Simulation summary

r2SCAN+rVV10 run on BaGeAs (space group P-6m2) finished: G-modulus = 15.0 GPa, E-modulus = 40.6 GPa, Poisson's ratio σ = 0.35, density = 5.50 g cm⁻³, inverse volume compressibility = 46.0 GPa, elastic anisotropy index Aᵁ = 3.9
DFT (r2SCAN) run on CaAl2Si2 (space group P-3m1) finished: G-modulus = 47.0 GPa, E-modulus = 114 GPa, Poisson's ratio σ = 0.21, density = 2.37 g cm⁻³, inverse volume compressibility = 65.6 GPa, elastic anisotropy index Aᵁ = 0.27
DFT (r2SCAN) run on La2SF4 (space group P42/mnm) finished: G-modulus = 38.2 GPa, E-modulus = 102 GPa, Poisson's ratio σ = 0.33, density = 5.73 g cm⁻³, inverse volume compressibility = 100 GPa, elastic anisotropy index Aᵁ = 1.6
DFT (r2SCAN) run on intermetallic TiCu₃Ga (space group Cmcm) finished: G-modulus = 52.4 GPa, E-modulus = 141 GPa, Poisson's ratio σ = 0.34, density = 7.91 g cm⁻³, inverse volume compressibility = 150 GPa, elastic anisotropy index Aᵁ = 4.0
DFT (r2SCAN) run on TiNb₅C₆ (titanium niobium carbide) (space group C2/m) finished: G-modulus = 213 GPa, E-modulus = 518 GPa, Poisson's ratio σ = 0.22, density = 7.30 g cm⁻³, inverse volume compressibility = 305 GPa, elastic anisotropy index Aᵁ = 0.14
DFT (r2SCAN) run on intermetallic FePt₂Cu (space group Pmmm) finished: G-modulus = 79.5 GPa, E-modulus = 213 GPa, Poisson's ratio σ = 0.34, density = 15.5 g cm⁻³, inverse volume compressibility = 219 GPa, elastic anisotropy index Aᵁ = 1.1; vs experiment: FePt2Cu (tulameenite, P4/mmm): density = 14.9 g/cm³
DFT (r2SCAN) run on intermetallic Fe₃Rh₂Pd₃ (space group Pmmm) finished: G-modulus = 65.9 GPa, E-modulus = 177 GPa, Poisson's ratio σ = 0.35, density = 10.3 g cm⁻³, inverse volume compressibility = 190 GPa, elastic anisotropy index Aᵁ = 2.3
DFT (r2SCAN) run on ErRh3B2 (space group P6/mmm) finished: G-modulus = 115 GPa, E-modulus = 297 GPa, Poisson's ratio σ = 0.29, density = 10.6 g cm⁻³, inverse volume compressibility = 230 GPa, elastic anisotropy index Aᵁ = 0.21
DFT (r2SCAN) run on intermetallic Ca₁₃Al₁₄ (space group C2/m) finished: G-modulus = 29.0 GPa, E-modulus = 70.9 GPa, Poisson's ratio σ = 0.22, density = 2.14 g cm⁻³, inverse volume compressibility = 42.8 GPa, elastic anisotropy index Aᵁ = 0.22
r2SCAN+rVV10 run on C₆H₈MnO₄S₂ (space group P2₁2₁2) finished: G-modulus = 13.2 GPa, E-modulus = 33.5 GPa, Poisson's ratio σ = 0.27, density = 2.10 g cm⁻³, inverse volume compressibility = 21.0 GPa, elastic anisotropy index Aᵁ = 1.2
DFT (r2SCAN) run on BaCu2In5 (space group Immm) finished: G-modulus = 31.2 GPa, E-modulus = 78.6 GPa, Poisson's ratio σ = 0.26, density = 7.34 g cm⁻³, inverse volume compressibility = 54.1 GPa, elastic anisotropy index Aᵁ = 0.17
DFT (r2SCAN) run on NiZrSe₂ (nickel zirconium selenide) (space group P2/m) finished: G-modulus = 43.1 GPa, E-modulus = 111 GPa, Poisson's ratio σ = 0.29, density = 6.59 g cm⁻³, inverse volume compressibility = 86.6 GPa, elastic anisotropy index Aᵁ = 0.78
DFT (r2SCAN) run on TaCr₂B₆ (tantalum chromium boride) (space group P6/mmm) finished: G-modulus = 215 GPa, E-modulus = 502 GPa, Poisson's ratio σ = 0.17, density = 7.71 g cm⁻³, inverse volume compressibility = 248 GPa, elastic anisotropy index Aᵁ = 0.21
r2SCAN+U+rVV10 run on Ni₂Ge(BO₃)₂ (space group R3̄) finished: G-modulus = 61.5 GPa, E-modulus = 161 GPa, Poisson's ratio σ = 0.31, density = 4.59 g cm⁻³, inverse volume compressibility = 134 GPa, elastic anisotropy index Aᵁ = 1.3
r2SCAN+U run on Gd₇Ti₈O₂₆ (gadolinium titanium oxide) (space group P1) finished: G-modulus = 67.5 GPa, E-modulus = 172 GPa, Poisson's ratio σ = 0.27, density = 5.90 g cm⁻³, inverse volume compressibility = 123 GPa, elastic anisotropy index Aᵁ = 0.29
DFT (r2SCAN) run on GdFeSi (space group P4/nmm) finished: G-modulus = 51.8 GPa, E-modulus = 129 GPa, Poisson's ratio σ = 0.24, density = 7.23 g cm⁻³, inverse volume compressibility = 83.3 GPa, elastic anisotropy index Aᵁ = 1.1